Simulation summary

formula, symmetry, case, method, "interatomic distance d_N–In from the defect N, averaged over 3 adjacent In atoms [Å]", net spin magnetic moment [Bohr magnetons]
bixbyite In2O3, Ia-3, "N on O's site, charge 0, C1 symmetry", r2SCAN meta-GGA, 2.171, 1